BaSr₃Cd₂Sb₄ [Cm, No. 8] was studied in SCAN (remark: doubtful: it includes the strain energy of another functional's geometry), where its energy relative to the composition-weighted average of Ba₂CdSb₂ and Sr₂CdSb₂ in their Cmc21 forms equals 16.14 meV atom⁻¹.